First-principles data

When InP (F-43m) with Hf on 3.12% of the In sites (6.1×10²⁰ cm⁻³) (periodic array of neutral dopants, at the undoped r2SCAN+rVV10 lattice, no spin-orbit coupling) is calculated with TASK on r2SCAN geometries (remark: not checked against measurements), the percentage contribution of hafnium to the conduction band minimum (CBM) is 0.2 % and the conduction band edge spin splitting (minority minus majority) is 0.018 eV.